1. HfO2 (Pca21), La on Hf's site next to La on Hf's site: HSE06 (remark: the host may rearrange around La_Hf–La_Hf(+1); the host may rearrange around La_Hf(+1)) binding energy (positive if they attract) (La_Hf(0) + La_Hf(+1) → La_Hf–La_Hf(+1)) 0.53 eV